Simulation summary

| Crystal | Space group | System | Method | Remark | Result |
|---|---|---|---|---|---|
| TlGa₃O₄Cl₄ | Fmm2, orthorhombic | - | SCAN+rVV10 | - | electron effective mass m* 0.36 m₀ |
| Li2GeO3 | P212121 | - | PBEsol | - | G_Hill 27.80 GPa; Young's modulus E in the Hill approximation 73.38 GPa; maximum phonon frequency at Γ (simulation cell) 836.5 cm⁻¹; Voigt-Reuss-Hill Poisson ratio ν_VRH 0.320; longitudinal acoustic velocity (polycrystalline average) 5.583 km/s; transverse elastic wave velocity in the polycrystal 2.875 km/s |
| BaHfP2O8 | P-3m1 | - | r2SCAN+D3(BJ) | without LO-TO splitting | highest phonon wavenumber at q = 0 (without LO–TO splitting) 1216 cm⁻¹ |
| HfPdGe | P-6m2 | - | SCAN+rVV10 | - | volume per atom 16.3 Å³/atom |
| ZnYScAl | F4̄3m, cubic | - | PBEsol | - | electron-phonon resistivity at 300 K 30.6 μΩ cm |
| half-Heusler TiPtGe | - | under uniaxial strain of -1% in the [001] direction | PBEsol | - | strain energy Es 0.716 meV/atom; longitudinal stress in uniaxial tension (+) or compression (−) -1.192 GPa |
| K₂BaSnI₆ | R3, rhombohedral | under uniaxial strain of +0.8% in the [112̄0] direction | HSE06 | - | mean transverse strain ε_trans -0.335 % |
| MgLa₂Hg₃ | P4/mmm, tetragonal | - | HSE06 | doubtful: it relaxed to a cell whose proportions differ from the given one's by over 8%; without LO-TO splitting | highest phonon wavenumber at q = 0 (without LO–TO splitting) 169 cm⁻¹ |